Calculations on an In atom (neighbours O at 2.04, 2.16 and 2.16 Å; nearest metal Zn at 2.96 Å; 1.96 Å from the defect) with the most spin in its sphere at an O vacancy (charge +1; the missing O was bonded to 2 In and 1 Zn; nearest metals In at 2.0 Å, In at 2.5 Å, Zn at 2.7 Å, Ga at 3.3 Å and In at 3.6 Å) in low-density a-InGaZnO4 model with ρ = 4.75 g·cm⁻³ with LAK on r²SCAN geometries (remark: not checked against measurements; a learned potential made the glass; the isotropic part lacks core polarization; this form is never the stable one in HSE06) yield an isotropic hyperfine constant A_iso of ¹¹⁵In of 4762 MHz, a principal ¹¹⁵In hyperfine coupling constant of least magnitude of 4661 MHz, a ¹¹⁵In A-tensor principal value (middle by absolute value) of 4667 MHz and a principal value of A(¹¹⁵In) with the largest magnitude of 4959 MHz.
With r²SCAN+rVV10//rev-vdW-DF2, we obtain for adsorbed SiI2OH on the Mo–Si-terminated t-MoSi2(110) surface (t = tetragonal) (remark: the same calculation in rev-vdW-DF2 missed its lab check) an E_form using H2O, SiH4, HI and H2 gases as references of -4.85 eV.